| Compound | Symmetry | Functional | Reflectance (450 nm) [%] | Reflectance (550 nm) [%] | Reflectance (633 nm) [%] | Reflectance (650 nm) [%] |
|---|---|---|---|---|---|---|
| Rh1 Sm1 Sn1 | P6̄2m | r²SCAN | 47 | 52 | 49 | 48 |
| Ca1 Pd1 Zn1 | P6̄2m | r²SCAN | 51 | 68 | 74 | 75 |
| La2Ni2Zn | Immm | r²SCAN | 57 | 57 | 56 | 57 |
| AmScSb | P4/nmm | r2SCAN+rVV10 | 35 | 30 | 34 | 35 |
| Y3Cu4Zn2 | C2/m | r²SCAN | 43 | 74 | 79 | 79 |
| As4 Ca1 Hf1 La2 | P2/m | r2SCAN+rVV10 | 34 | 37 | 38 | 38 |
| Zr2OsSi2 | P4/mbm | r²SCAN | 46 | 49 | 53 | 53 |
| Cu1 Ru5 Y6 | Immm | r²SCAN | 39 | 46 | 54 | 56 |
| Mo3B2 | P4/mbm | r²SCAN | 50 | 58 | 64 | 65 |
| Zr2Fe3Cu | P63/mmc | r²SCAN | 61 | 59 | 60 | 62 |
| Ca1 Rh1 Si1 | P2₁/c | r²SCAN | 49 | 45 | 51 | 51 |
| P2 Pt7 Sn2 Y1 | I4/mmm | r²SCAN | 59 | 59 | 54 | 52 |
| Al4 La3 Sn2 | P6̄2m | r²SCAN | 59 | 59 | 60 | 59 |
| Cs1 Cu4 S3 | P4/mmm | r²SCAN | 19 | 24 | 17 | 15 |
| Al1 Nb6 Sn1 | Pm3̄ | r²SCAN | 56 | 56 | 58 | 58 |
| La4As2N2Se | C2/m | r2SCAN+rVV10 | 32 | 31 | 29 | 29 |
| dhcp Al | - | r²SCAN | 92 | 92 | 92 | 92 |
| Ge1 Mn5 | Cmmm | r²SCAN | 47 | 50 | 49 | 50 |
| Ag1 Al4 In3 Sr2 | P4̄m2 | r²SCAN | 60 | 58 | 58 | 58 |
| Al3 C6 Zr4 | P6₃/mmc | r²SCAN | 38 | 41 | 33 | 31 |
| Hf2 N6 Sc3 Y1 | C2/m | r²SCAN | 15 | 1 | 62 | 70 |
| As1 Pr1 | P4/mmm | r2SCAN+rVV10 | 45 | 49 | 46 | 46 |
| P3 S4 Y8 | C2/m | r²SCAN | 22 | 22 | 42 | 47 |
| TaV2Sb | P42/mmc | r²SCAN | 57 | 59 | 59 | 59 |